the Co-Au-Al compound CoAu<sub>2</sub>Al<sub>2</sub> (I4/mmm) was studied in v2-sregTM, where its average DOS within approximately ±0.2 eV of the Fermi level equals 0.486 states/eV per atom, its electron spin polarization in an energy window around E<sub>F</sub> equals -26.94 % and its largest local spin magnetic moment μ<sub>spin</sub> equals 1.840 Bohr magnetons.
La<sub>2</sub>PdSb<sub>2</sub> (lanthanum palladium antimonide) (P6<sub>3</sub>/mmc) (at 1.5 GPa) was studied in WC, where its average DOS within approximately ±0.2 eV of the Fermi level equals 0.227 states/eV per atom.
Hf<sub>3</sub>NbCN<sub>3</sub> (Amm2) was studied in DFT (PBEsol), where its average DOS within approximately ±0.2 eV of the Fermi level equals 0.299 states/eV per atom.
Within rMS-RPBEl, the Sc-Ni compound Sc<sub>3</sub>Ni (Cmcm) is found to have an average DOS within approximately ±0.2 eV of the Fermi level of 1.323 states/eV per atom.
Cd<sub>3</sub>SeTe<sub>2</sub> (I4/mmm) was studied in DFT (PBEsol), where its average DOS within approximately ±0.2 eV of the Fermi level equals 0.373 states/eV per atom.
the Hf-Sn-Bi compound Hf<sub>6</sub>SnBi<sub>2</sub> (P-62m) was studied in DFT (r2SCAN), where its average DOS within approximately ±0.2 eV of the Fermi level equals 0.360 states/eV per atom, its modulus of rigidity (Hill average) equals 38.43 GPa, its isotropic Young's modulus in the Voigt–Reuss–Hill (VRH) scheme equals 103.8 GPa, its C11 equals 170.5 GPa, its C12 equals 112.1 GPa and its C13 equals 81.40 GPa.
the V-Cu compound VCu (Pm-3m) (on the lattice of VRu) was studied in r²SCAN+rVV10, where its average DOS within approximately ±0.2 eV of the Fermi level equals 0.838 states/eV per atom and its mean carrier speed at the Fermi energy equals 2.073 10⁵ m/s.
Cu3Au-type Ni<sub>3</sub>Sn (-1.2% uniaxial strain along [001]) was studied in hybrid DFT (HSE06) (remark: doubtful: the average over energy may be far from the value at the Fermi level itself, and can even change the other way), where its average DOS within approximately ±0.2 eV of the Fermi level equals 0.359 states/eV per atom.
Mg4TaAg5 (P4/mmm) was studied in WC, where its average DOS within approximately ±0.2 eV of the Fermi level equals 0.421 states/eV per atom.
Within HSE12s, Mo<sub>2</sub>GaC (molybdenum gallium carbide) (R-3m) is found to have an average DOS within approximately ±0.2 eV of the Fermi level of 0.811 states/eV per atom and a mean carrier speed at the Fermi energy of 4.335 10⁵ m/s.
Within hybrid DFT (HSE06), CrIr2 (C2/m) is found to have an average DOS within approximately ±0.2 eV of the Fermi level of 0.655 states/eV per atom.
iridium (+1.5% shear strain between [110] and [001]) was studied in PBEsol+SOC, where its average DOS within approximately ±0.2 eV of the Fermi level equals 0.926 states/eV per atom, its mean carrier speed at the Fermi energy equals 7.343 10⁵ m/s, its E(ε) − E(0) equals 2.870 meV/atom and its shear stress equals 4.318 GPa.
the Fe-Sn compound Fe<sub>3</sub>Sn (P6<sub>3</sub>/mmc) (spins parallel) was studied in PBEsol+SOC, where its average DOS within approximately ±0.2 eV of the Fermi level equals 0.640 states/eV per atom, its largest local spin magnetic moment μ<sub>spin</sub> equals 2.206 Bohr magnetons and its largest magnitude of the atomic orbital moment μ<sub>L</sub> equals 0.059 Bohr magnetons. When Fe3Sn (D0_19, P63/mmc) is measured, the ordered moment is 2.27 μB (for Fe, 77 K).
Within MVS, Zn2SnAs3 (Cm) is found to have an average DOS within approximately ±0.2 eV of the Fermi level of 0.411 states/eV per atom.
TiPdGe (titanium palladium germanide) (P-62m) (+0.8% uniaxial strain along [0001]) was studied in HSE12s, where its average DOS within approximately ±0.2 eV of the Fermi level equals 0.228 states/eV per atom, its E(ε) − E(0) equals 0.421 meV/atom and its applied uniaxial stress (σ > 0 for tension) equals 0.988 GPa.
Zn<sub>2</sub>In<sub>2</sub>GaGe (zinc indium gallium germanide) (P1) (+1.6% biaxial strain in the (001) plane) was studied in DFT (r2SCAN), where its average DOS within approximately ±0.2 eV of the Fermi level equals 0.320 states/eV per atom, its E(ε) − E(0) equals 3.394 meV/atom and its mean in-plane stress σ<sub>∥</sub> (positive = tensile) equals 1.657 GPa.
Within HSEsol, the Ru-Au compound RuAu<sub>7</sub> (Fm-3m) is found to have an average DOS within approximately ±0.2 eV of the Fermi level of 0.511 states/eV per atom.
Ti4RuCo4Ni (P4/mmm) (+1.5% biaxial strain in the (001) plane) was studied in WC, where its average DOS within approximately ±0.2 eV of the Fermi level equals 0.946 states/eV per atom.
the Cr-Ru compound CrRu<sub>3</sub> (Pm-3m) was studied in WC, where its average DOS within approximately ±0.2 eV of the Fermi level equals 1.058 states/eV per atom and its mean carrier speed at the Fermi energy equals 4.382 10⁵ m/s.
Within DFT (r2SCAN), the V-Fe compound VFe<sub>8</sub> (I4/mmm) (remark: doubtful) is found to have an average DOS within approximately ±0.2 eV of the Fermi level of 0.474 states/eV per atom, an electron spin polarization in an energy window around E<sub>F</sub> of -24.88 % and a largest local spin magnetic moment μ<sub>spin</sub> of 2.479 Bohr magnetons.
Within OFR2, SrCa<sub>3</sub>Co<sub>2</sub>Ag<sub>2</sub>N<sub>2</sub> (Fmmm) (remark: doubtful) is found to have an average DOS within approximately ±0.2 eV of the Fermi level of 0.491 states/eV per atom.
Within optB86b-vdW, TlFeSe<sub>2</sub> (thallium iron selenide) (C2/m) (-3% uniaxial strain along [010]) (remark: not the ground state; doubtful) is found to have an average DOS within approximately ±0.2 eV of the Fermi level of 0.721 states/eV per atom.
Within DFT (PBEsol), the Au-Pd-In compound Au<sub>3</sub>PdIn<sub>2</sub> (P3m1) is found to have an average DOS within approximately ±0.2 eV of the Fermi level of 0.319 states/eV per atom.
BaPtIrSi<sub>2</sub> (barium platinum iridium silicide) (I-4m2) (on the lattice of BaPtIrGe2) was studied in DFT (r2SCAN), where its average DOS within approximately ±0.2 eV of the Fermi level equals 0.435 states/eV per atom.
WTiS<sub>4</sub> (tungsten titanium sulfide) (Cm) was studied in HSE06+D3(BJ), where its average DOS within approximately ±0.2 eV of the Fermi level equals 0.225 states/eV per atom.
the Ag-Cu compound AgCu<sub>8</sub> (P-31m) (+0.5% uniaxial strain along [1-100]) was studied in DFT (PBEsol) (remark: doubtful: the k-mesh, or the interpolation on it, may be too coarse), where its average DOS within approximately ±0.2 eV of the Fermi level equals 0.266 states/eV per atom.
Al<sub>2</sub>B<sub>2</sub>P<sub>3</sub>Sb (P3m1) (on the lattice of Al2B2P3As) was studied in DFT (r2SCAN), where its average DOS within approximately ±0.2 eV of the Fermi level equals 0.222 states/eV per atom.
the V-Ga-Ir compound V<sub>6</sub>GaIr (Pm-3) was studied in DFT (PBEsol), where its average DOS within approximately ±0.2 eV of the Fermi level equals 0.976 states/eV per atom.
Within BLYP, the Fe-Co-Rh compound FeCo<sub>2</sub>Rh (I-4m2) is found to have an average DOS within approximately ±0.2 eV of the Fermi level of 1.581 states/eV per atom, a mean carrier speed at the Fermi energy of 2.291 10⁵ m/s, an electron spin polarization in an energy window around E<sub>F</sub> of 0.37 % and a largest local spin magnetic moment μ<sub>spin</sub> of 2.436 Bohr magnetons.
Pt5Pd (P4/mmm) was studied in hybrid DFT (HSE06), where its average DOS within approximately ±0.2 eV of the Fermi level equals 1.250 states/eV per atom.
the Mg-Sc-Ta compound MgScTa (I4mm) (on the lattice of MgScZr) was studied in MS2, where its average DOS within approximately ±0.2 eV of the Fermi level equals 0.905 states/eV per atom and its mean carrier speed at the Fermi energy equals 2.959 10⁵ m/s.
Within HSE03, the Sc-Cd-In compound Sc<sub>3</sub>Cd<sub>2</sub>In (P4/mmm) is found to have an average DOS within approximately ±0.2 eV of the Fermi level of 0.616 states/eV per atom.